Simulation summary

With PBEsol on r2SCAN+rVV10 geometries, we obtain for CaHfO3 in its perovskite form ((001) epitaxial film at a biaxial misfit strain of +2%, P21/m phase, pseudocubic axes chosen so that a ≤ b) (remark: not checked against measurements) a mean Born dynamical charge of calcium in the a direction of 2.47 e, a mean Ca BEC along b of 2.38 e, an average dynamical effective charge of calcium in the c direction of 2.44 e, a mean Born dynamical charge of hafnium in the a direction of 5.58 e, a mean Hf BEC along b of 5.53 e and an average dynamical effective charge of hafnium in the c direction of 5.68 e.